Computed values

DFT-r2SCAN run on Mg3PdBi (space group No. 11) finished: nearest neighbours (Mg–Pd) = 2.65 Å, nearest neighbours (Mg–Bi) = 2.92 Å
DFT-r2SCAN run on Ti2RhGa (space group No. 65) finished: interband ε2 (3 eV) = 15, interband ε2 (5 eV) = 10
DFT-r2SCAN run on Ag4Au5Bi (space group No. 123) finished: states at Fermi level with spin-orbit coupling = 0.28 per eV per atom
DFT-r2SCAN run on NdGa2 (space group No. 191) finished: colour CIELAB (L*) = 73, colour CIELAB (a*) = -8, colour CIELAB (b*) = 1, colour CIELAB (C*) = 8
DFT-r2SCAN run on CaNiCuAl (space group No. 160) finished: field gradient Vzz (Ca) = -3.84 ×10²¹ V/m², field gradient's asymmetry (Ca) = 0.00, quadrupole coupling size (Ca) = 3.79 MHz, highest NQR line (Ca) = 0.812 MHz, field gradient Vzz (Ni) = 3.94 ×10²¹ V/m², field gradient's asymmetry (Ni) = 0.00
r2SCAN+rVV10 run on RbBiSnS3 (space group No. 11) finished: electron mass within layers = 0.40 m_e, electron density of states mass = 0.93 m_e, effective density of conduction states at 300 K = 2.2e+19 per cm³, distance to the next conduction band = 0.61 eV, hole mass = 1.5 m_e, hole mass within layers = 2.5 m_e
DFT-r2SCAN run on Hf2ZrMn (space group No. 63) finished: mean Bader basin volume (Hf) = 20.9 Å³, mean Bader basin volume (Zr) = 19.0 Å³, mean Bader basin volume (Mn) = 21.7 Å³
DFT-r2SCAN run on SmCoGa5 (space group No. 123) finished: mean Bader basin volume (Sm) = 17.5 Å³, mean Bader basin volume (Co) = 14.1 Å³, mean Bader basin volume (Ga) = 18.0 Å³